Computed values

According to r2SCAN, Ni2PdPt2 (space group R-3m) has a magnetic moment of 0.00 μB/atom. At the r2SCAN+rVV10 level, a (011)-oriented Ho3Er3Ta4B20 surface (space group Cmmm) shows a surface energy of 2.73 J/m2.